Simulation summary

tetragonal Mo5Nb2Ti in I4/mmm
functional: r2SCAN+SOC
remark: doubtful: it includes the strain energy of another functional's geometry
heat of formation: -0.1 eV atom⁻¹